amorphous InZnO_x (In/Zn = 1/3), metal with a share of the trapped electrons at an O vacancy holding one H (charge -1; with two electrons trapped on metals) by HSE06 on r²SCAN geometries (remark: such values missed their lab check; a learned potential made the glass; most sites may ionize in a larger cell; some sites aren't minima in HSE06; some sites include a lasting rearrangement of the glass; most sites are probably less stable than at charge +1) -> magnitude of the ⁶⁷Zn quadrupole coupling constant C_Q (e²qQ/h), mean of 14 sites bonded to 3 O 22.5 MHz